Simulation summary

formula	symmetry	method	remark	energy of mixing from Ni5PbAs and Ni5SiAs in the P4/mmm structure [meV/atom]
tetragonal Ni$_{10}$PbSiAs$_{2}$	I4/mmm	HSE06 hybrid DFT	doubtful: the cell and its end members may not have kept one structure	25.43